| Crystal | Case | Functional | Remark | Isotropic ⁶⁷Zn hyperfine coupling [MHz] | Principal ⁶⁷Zn hyperfine value (smallest in size) [MHz] | Principal ⁶⁷Zn hyperfine value (middle in size) [MHz] | Principal ⁶⁷Zn hyperfine value (largest in size) [MHz] |
|---|---|---|---|---|---|---|---|
| amorphous InGaZnO4 (cooled at 270 K/ps) | Zn atom (neighbours O at 1.93, 1.94 and 2.01 Å; nearest metal Ga at 2.71 Å; 2.25 Å from the defect) at an O vacancy holding one H (charge 0; as H on metal; the missing O was bonded to 1 In, 1 Ga and 1 Zn; nearest metals Ga at 1.3 Å, Zn at 2.2 Å, In at 2.3 Å, In at 3.1 Å and Ga at 3.5 Å) | r2SCAN | not checked against measurements; a learned potential made the glass; it may ionize in a larger cell; the isotropic part lacks core polarization; this form is never the stable one in HSE06 | 117 | 107 | 111 | 134 |